DFT results

formula, space group, system, method, result
PbLi₂GeS₄, I-42m, +1.2% [001] uniaxial strain, PET-OMAD-S (machine-learned potential), strain energy 0.243 meV atom⁻¹; uniaxial tensile stress (negative in compression) 0.330 GPa
wurtzite AlP, -, -1.6% (0001) biaxial strain, GFN1-xTB (tight binding), strain energy 5.540 meV atom⁻¹; average in-plane stress (tensile positive) -2.664 GPa
AcCsF₄, P4/mmm, +3% [001] uniaxial strain, r2SCAN, strain energy 3.831 meV atom⁻¹; uniaxial tensile stress (negative in compression) 1.939 GPa
α-CaF₂, -, +2% [110] uniaxial strain, PBEsol, strain energy 1.562 meV atom⁻¹; uniaxial tensile stress (negative in compression) 1.879 GPa